Crystal; Symmetry; System; Method; Cleavage energy [J/m2]
Ge2SSe; P2_1/m, monoclinic; 2D sheet, 2 layers thick; rev-vdW-DF2; 0.53
W2MoS4Se2; Cm, monoclinic; 2D sheet, 1-layer-thick film; PET-OMat-S+D3(BJ) (machine-learned potential); 0.53
alpha-SnO; P4/nmm, tetragonal; 2D sheet, 1-layer-thick film; PBE+D3(BJ); 0.56
C; R-3m, rhombohedral; 2D sheet, 1-layer-thick film; optB86b-vdW; 0.39
InS; P6_3/mmc, hexagonal; 2D sheet, 2 layers thick; PET-OMAD-S+D3(BJ) (machine-learned potential); 0.48
MgZnCl4; C2/m, monoclinic; 2D sheet, 1-layer-thick film; PBE+D3(BJ); 0.20
Bi3Se4; R-3m, rhombohedral; 2D sheet, 1-layer-thick film; PBE+D3; 0.38
rucklidgeite (PbBi2Te4); -; 2D sheet, 1-layer-thick film; rev-vdW-DF2; 0.34
AgSiF6; P-1, triclinic; 2D sheet, 1-layer-thick film; vdW-DF-cx; 0.56
InOBr; Pmmn, orthorhombic; 2D sheet, 2 layers thick; PBE+D3(BJ); 0.23
GeCr2SiTe6; R3; sheet, 1 layer; PBE+D3(BJ); 0.43
rhombohedral GeSe; -; 2D sheet, 3 layers thick; rev-vdW-DF2; 0.89
HfZrSe4; C2/m, monoclinic; 2D sheet, 2 layers thick; PBE+D3(BJ); 0.46
WSTe; R3m, rhombohedral; 2D sheet, 4 layers thick; PET-OMat-S+D3(BJ) (machine-learned potential); 0.62
1T-SnSSe; -; 2D sheet, 1-layer-thick film; PBE+D3(BJ); 0.35
Pt2SSe3; P2/m, monoclinic; 2D sheet, 1-layer-thick film; PBE+D3(BJ); 0.65